| Formula | Case | Method | Remark | Result |
|---|---|---|---|---|
| coincidence interface of tetragonal MoSi2(110) with β-Si3N4(0001) | commensurate 3:1 interface supercell, rotated 29.9°, Si₃N₄ strained 3.1%/2.8% | r2SCAN | an idealized interface; a lower structure may exist | d_min(Mo-N) across the interface 2.80 Å; d_min(Mo-Si) across the interface 2.46 Å; d_min(Si-N) across the interface 1.77 Å; shortest Si-Si distance across the interface 2.51 Å |
| the coincidence interface of Mo(001) with TiN(001) | matched at 8:9 surface cells, rotated by 45°, TiN strained by -0.7% and -0.7% | r2SCAN | an idealized interface; a lower structure may exist | d_min(Mo-N) across the interface 2.03 Å; d_min(Mo-Ti) across the interface 2.56 Å |